DFT results

crystal, method, minimum adsorbate–surface C–Al distance [Å], minimum adsorbate–surface N–Al distance [Å], d_C–H of the adsorbed species [Å], d_C–N of the adsorbed species [Å], d_N–H of the adsorbed species [Å]
CH₂NH* on Al-terminated Ni₂Al₃(101̄1), rev-vdW-DF2, 2.08, 1.97, 1.10, 1.51, 1.03